Crystal; Case; Method; E(cation, rearranged minimum) − E(cation, neutral geometry) [eV]; ΔE_relax (anion, neutral geometry → anion geometry) [eV]
gaseous Sc(SiH3)3; name: tris(silyl)scandium; ωB97M-V//ωB97X-D3(BJ); -2.67; -0.31